{"compound": "BiSbGe2O7", "space_group": "C2", "method": "revTPSS", "remark": "doubtful: it includes the strain energy of another functional's geometry", "mixing energy relative to Bi2Ge2O7 and Sb2Ge2O7 in the C2/m structure [meV per atom]": -2.067}